Simulation summary

[HSE06] monoclinic ZrO2 (P21/c), Ca on Zr's site next to interstitial H, charge 0, spin 1/2, about C1 symmetry, nucleus: Zr with 7 O at 2.07 to 2.23 Å, 3.56 Å from the atom with the most spin, mean of 2 alike (remark: this charge is never the stable one; the isotropic part is numerically unsure by about 3 MHz; the isotropic part lacks core polarization): isotropic ⁹¹Zr HFCC = 4.18 MHz